Calculated properties

PBEsol on HSE06 geometries predicts that substitutional Al on the La site paired with an O self-interstitial in hexagonal lanthanum oxide (charge +1, spin 1/2, about C1 symmetry, nucleus: La with 7 O at 2.34 to 2.82 Å, 5.02 Å from the atom with the most spin) (remark: the isotropic part lacks core polarization) has a ¹³⁹La isotropic hyperfine coupling constant of 12.9 MHz and an anisotropic HF constant b of ¹³⁹La (defined by A∥ = a + 2b) of 3.01 MHz.